DFT results

When Al₂Au₈Ti in C2/m is calculated with r2SCAN, the mean Bader charge (Ti) is 1.59 e, the mean Bader charge (Au) is -0.70 e and the mean Bader charge (Al) is 2.02 e.

When ZnV₃N in Cmcm is calculated with r2SCAN, the mean Bader charge (V) is 0.91 e, the mean Bader charge (Zn) is -0.94 e and the mean Bader charge (N) is -1.79 e.

We ran r2SCAN+U on Mn₄Be₃Ge₃O₁₂S in P4̄3n and found that its mean Bader charge (Be) is 1.77 e, its mean Bader charge (Mn) is 1.47 e, its mean Bader charge (Ge) is 2.47 e, its mean Bader charge (O) is -1.44 e and its mean Bader charge (S) is -1.30 e.

We ran r2SCAN+rVV10 on In₂YCsI₆ in R3 and found that its mean Bader charge (Cs) is 0.84 e, its mean Bader charge (Y) is 1.98 e, its mean Bader charge (In) is 0.64 e and its mean Bader charge (I) is -0.68 e.

When ZnIr₅Sc₂B₂ in P4/mbm is calculated with r2SCAN, the mean Bader charge (Sc) is 1.68 e, the mean Bader charge (Ir) is -0.81 e, the mean Bader charge (Zn) is 0.47 e and the mean Bader charge (B) is 0.11 e.

We ran r2SCAN+U on MnK₂P₂O₇ in P2₁/c and found that its mean Bader charge (K) is 0.87 e, its mean Bader charge (Mn) is 1.64 e, its mean Bader charge (P) is 3.85 e and its mean Bader charge (O) is -1.58 e.

When VNa₆F₈ in Fm3̄m is calculated with r2SCAN+U, the mean Bader charge (Na) is 0.90 e, the mean Bader charge (V) is 1.57 e and the mean Bader charge (F) is -0.87 e.

When Au₂Y₃Ca in Pmc2₁ is calculated with r2SCAN, the mean Bader charge (Ca) is 1.31 e, the mean Bader charge (Y) is 1.46 e and the mean Bader charge (Au) is -2.85 e.

We ran r2SCAN+rVV10 on HgPb₃Cs₂Br₈ in R3m and found that its mean Bader charge (Cs) is 0.86 e, its mean Bader charge (Pb) is 1.20 e, its mean Bader charge (Hg) is -0.02 e and its mean Bader charge (Br) is -0.66 e.

We ran r2SCAN on MoTa₂B₂ in P4/mbm and found that its mean Bader charge (Ta) is 1.32 e, its mean Bader charge (Mo) is -0.01 e and its mean Bader charge (B) is -1.31 e.

When Ga₅Zn₂Ag₁₂ in C2/m is calculated with r2SCAN, the mean Bader charge (Ag) is -0.16 e, the mean Bader charge (Zn) is 0.34 e and the mean Bader charge (Ga) is 0.24 e.

We ran r2SCAN on AuSr₂Ge₂ in C2/m and found that its mean Bader charge (Sr) is 1.39 e, its mean Bader charge (Au) is -1.06 e and its mean Bader charge (Ge) is -0.86 e.

When PuY₃Tl₄Se₈ in R3̄m is calculated with r2SCAN+rVV10, the mean Bader charge (Tl) is 0.57 e, the mean Bader charge (Y) is 1.95 e, the mean Bader charge (Pu) is 1.71 e and the mean Bader charge (Se) is -1.23 e.

When CuPtNbMg in F4̄3m is calculated with r2SCAN, the mean Bader charge (Mg) is 1.60 e, the mean Bader charge (Nb) is 1.21 e, the mean Bader charge (Pt) is -2.17 e and the mean Bader charge (Cu) is -0.64 e.

We ran r2SCAN on CaPd2O4 in I41/a and found that its mean Bader charge (Ca) is 1.63 e, its mean Bader charge (Pd) is 1.14 e and its mean Bader charge (O) is -0.98 e.

We ran r2SCAN on MnVAs₂ in Pnnm and found that its mean Bader charge (V) is 1.17 e, its mean Bader charge (Mn) is 0.88 e and its mean Bader charge (As) is -1.03 e.